Simulation summary

the RPA on parting layers (on PBEsol's orbitals, with r²SCAN+rVV10's spacing and relaxation) run on monoclinic potassium amide (P2_1/m, #11) finished: RPA exfoliation energy = 11.5 meV Å⁻²
the RPA on parting layers (on PBEsol's orbitals, with r²SCAN+rVV10's spacing and relaxation) run on SnHPO3 (P21/c) finished: RPA exfoliation energy = 14.4 meV Å⁻²